First-principles data

With DD-r2SCANH, we obtain for triclinic CaMgTl₂BrCl₅ (P1) a calculated direct band gap of 5.811 eV.
Calculations on monoclinic Cd₃HgSn₄S₄ (Cm) ([001] axis strained by +2%, remaining dimensions unchanged) with HSE yield a calculated VBM–CBM gap of 0.00 eV.
Calculations on orthorhombic Mg₂SO (Cmmm) (+3.6% [010]/[100] shear strain) with OFR2 yield an elastic strain energy of 0.875 meV per atom and a shearing stress of 0.485 GPa.
Calculations on tetragonal Mn₂AlGe (I4mm) with DFT-LDA (remark: without LO-TO splitting) yield an ω_max(Γ) of 444 cm^-1.